DFT (PBE) predicts that triclinic Y2Hf5O13 (P1, No. 1) has a ΔE_f of -3.46 eV/atom.
HSEsol predicts that Cs4Sb2I3Cl9 (P4mm) has a ΔE_f of -1.35 eV/atom.
DFT (r2SCAN) gives rhombohedral La2CoCrO6 (R-3, No. 148) a ΔE_f of -2.87 eV/atom.
r²SCAN+rVV10 gives monoclinic Rb5Sc3Sb2Se10 (C2/m, No. 12) a ΔE_f of -1.43 eV/atom.